When monoclinic ZrHf$_2$Se$_3$S$_3$ (Cm) is calculated with LDA (remark: doubtful: it includes the strain energy of another functional's geometry), the E$_{form}$ is -1.52 eV atom⁻¹.
We ran r2SCAN on tetragonal Sr$_4$AuGa (P4/mmm) (remark: doubtful: it includes the strain energy of another functional's geometry) and found that its E$_{form}$ is -0.42 eV atom⁻¹.
When monoclinic Hf$_2$Ta$_6$SiGe$_3$ (C2) is calculated with r²SCAN-L (remark: doubtful: it includes the strain energy of another functional's geometry), the E$_{form}$ is -0.40 eV atom⁻¹.
We ran PET-OMat-S+D3(BJ) (machine-learned potential) on Cd2STe (I-42d) and found that its E$_{form}$ is -0.50 eV atom⁻¹.